DFT results

We ran PBEsol ΔSCF on r2SCAN+rVV10 geometries on a surface Zn atom (bonded to 3 O, and to F of the adsorbate; 2.6 Å below the adsorbate-free surface's top heavy atom) beside reacted HF (split into F (on Zn) and H (on O)) on fluorinated w-ZnO(10-10), 11.9 F nm⁻² (surface concentration Γ = 0.75 nm⁻²) (remark: its lab check passed, but had no case like this; the surface is metastable, as it has a lower form; other products may be lower) and found that its ΔBE(Zn 2p3/2) vs. the substrate peak is 0.07 eV.